First-principles data

| Compound | Symmetry | Theory | B0 [GPa] |
|---|---|---|---|
| ScPdGa | P-6m2 | PET-OMat-S (machine-learned potential) | 95 |